{"compound": "amorphous In-Ga-Zn oxide (In:Ga:Zn = 3:2:1)", "system": "O atom (bonded to 2 In and 2 Zn at 1.98 to 2.21 Å), defect-free, quenched sample 6", "method": "DFT (r2SCAN)", "remark": "such values missed their lab check; a learned potential made the glass", "quadrupole coupling C_Q of ¹⁷O [MHz]": -1.85, "field-gradient asymmetry η": 0.60}
{"compound": "amorphous indium-zinc oxide (1:2 In:Zn)", "system": "O atom (bonded to 2 In and 2 Zn; 3.92 Å from the defect) at an O vacancy holding two H (charge +2; as one H on metal and a hydroxyl; the missing O was bonded to 2 In and 2 Zn; nearest metals Zn at 1.9 Å, In at 2.4 Å, Zn at 2.7 Å, In at 2.7 Å and Zn at 3.1 Å)", "method": "DFT (r2SCAN)", "remark": "such values missed their lab check; a learned potential made the glass", "quadrupole coupling C_Q of ¹⁷O [MHz]": 0.97, "field-gradient asymmetry η": 0.88}
{"compound": "amorphous indium-gallium oxide (2:1 In:Ga)", "system": "O atom (bonded to 2 In and 1 Ga; 2.14 Å from the defect) at an O vacancy (charge +2; the missing O was bonded to 2 In and 1 Ga; nearest metals Ga at 2.0 Å, In at 2.0 Å, In at 2.5 Å, In at 3.4 Å and In at 3.4 Å)", "method": "HSE06 on r2SCAN geometries", "remark": "such values missed their lab check; a learned potential made the glass", "quadrupole coupling C_Q of ¹⁷O [MHz]": 6.17}
{"compound": "amorphous indium-gallium oxide (1:5 In:Ga)", "system": "O atom (bonded to 4 Ga; 2.93 Å from the defect) at interstitial H (charge -1; as H on metal; nearest metals Ga at 1.5 Å, In at 2.2 Å, Ga at 2.7 Å, Ga at 3.1 Å and Ga at 3.2 Å)", "method": "LAK on r2SCAN geometries", "remark": "such values missed their lab check; a learned potential made the glass; usually not the lowest form at this charge", "quadrupole coupling C_Q of ¹⁷O [MHz]": -2.22}
{"compound": "amorphous gallium-zinc oxide (2:1 Ga:Zn)", "system": "O atom (neighbours Ga at 1.76 Å (which has 4 O), Ga at 1.77 Å (4 O); 3.58 Å from the defect) at an O vacancy (charge +2; the missing O was bonded to 3 Ga and 1 Zn; nearest metals Ga at 2.4 Å, Ga at 2.4 Å, Ga at 2.5 Å, Zn at 2.7 Å and Zn at 3.0 Å)", "method": "LAK on r2SCAN geometries", "remark": "such values missed their lab check; a learned potential made the glass; includes a lasting rearrangement of the glass", "quadrupole coupling C_Q of ¹⁷O [MHz]": 4.45, "field-gradient asymmetry η": 0.86}
{"compound": "amorphous gallium-zinc oxide (1:1 Ga:Zn)", "system": "O atom (bonded to 2 Ga and 2 Zn; to 2 Ga and 1 Zn without the defect; 2.93 Å from the defect) at interstitial H (charge -1; as a hydroxyl; nearest metals Zn at 2.4 Å, Ga at 2.5 Å, Ga at 2.6 Å, Zn at 2.7 Å and Ga at 3.0 Å)", "method": "LAK on r2SCAN geometries", "remark": "such values missed their lab check; a learned potential made the glass; metals trap two of the electrons; includes a lasting rearrangement of the glass", "quadrupole coupling C_Q of ¹⁷O [MHz]": 2.32}
{"compound": "amorphous multicomponent oxide with In, Ga and Zn cations in a mole ratio of 2:3:1", "system": "O atom (bonded to 1 In and 2 Ga; to 1 In, 2 Ga and 1 Zn without the defect; 2.37 Å from the defect) at an O vacancy (charge +2; the missing O was bonded to 1 In and 2 Ga; nearest metals Ga at 2.0 Å, In at 2.0 Å, Ga at 3.0 Å, Ga at 3.1 Å and Ga at 3.5 Å)", "method": "DFT (r2SCAN)", "remark": "such values missed their lab check; a learned potential made the glass; the sign means little, as η is near 1", "quadrupole coupling C_Q of ¹⁷O [MHz]": 4.98, "field-gradient asymmetry η": 0.94}
{"compound": "amorphous indium-zinc oxide (2:1 In:Zn)", "system": "O atom (bonded to 2 In and 2 Zn; 3.30 Å from the defect) at interstitial H (charge +1; as a hydroxyl; nearest metals In at 2.5 Å, In at 2.6 Å, Zn at 2.7 Å, In at 2.8 Å and Zn at 2.9 Å)", "method": "HSE06 on r2SCAN geometries", "remark": "such values missed their lab check; a learned potential made the glass; the sign means little, as η is near 1", "quadrupole coupling C_Q of ¹⁷O [MHz]": -3.90}